First-principles data

Task: estimate the DFT-PBE result for zinc-blende SiGe (space group F-43m).
Answer: enthalpy of formation 0.05 eV/atom

Experiment gives RuSi (phase not stated) a formation enthalpy of -15.9 kcal/mol, or -0.345 eV/atom (298 K).
Task: estimate the DFT-r2SCAN result for RuSi (space group P6_3/mmc).
Answer: enthalpy of formation -0.40 eV/atom

Task: estimate the MACE-MPA-0 (machine-learned potential) result for GaAl2P3 (space group Cmc21) (Cmc21 order with 56% unlike pairs).
Answer: enthalpy of formation -0.56 eV/atom

Q: What does DFT-PBEsol give for VHfN2 (space group P-6m2)?
A: The enthalpy of formation is -1.46 eV/atom.

Q: What does DFT-PBEsol give for KLiTaNbO6 (space group R3)?
A: The enthalpy of formation is -2.65 eV/atom.

Task: estimate the DFT-PBE result for TaVC2 (space group P4/mmm).
Answer: enthalpy of formation -0.53 eV/atom

Q: What does DFT-PBE give for Cr2HfCN2 (space group P3m1)?
A: The enthalpy of formation is -0.62 eV/atom.

Q: What does DFT-PBE give for ZnMgO2 (space group P3m1) (P3m1 configuration, 12% heteroatomic pairs)?
A: The enthalpy of formation is -2.05 eV/atom.

Measurements on CoAs (Pnma) find a formation enthalpy of -40.6 kJ/mol (298.15 K).
Task: estimate the PET-OMat-S (machine-learned potential) result for NiAs-type CoAs.
Answer: enthalpy of formation -0.26 eV/atom

Q: What does PET-OMat-S (machine-learned potential) give for CoFe2Mn (space group P-6m2)?
A: The enthalpy of formation is 0.04 eV/atom.

Task: estimate the DFT (LDA) result for Ta2AlScO8 (space group Imm2) (remark: doubtful: it includes the strain energy of another functional's geometry).
Answer: enthalpy of formation -3.36 eV/atom

Q: What does SevenNet-l3i5+D3(BJ) (machine-learned potential) give for tetragonal LaOBiS2?
A: The enthalpy of formation is -1.89 eV/atom.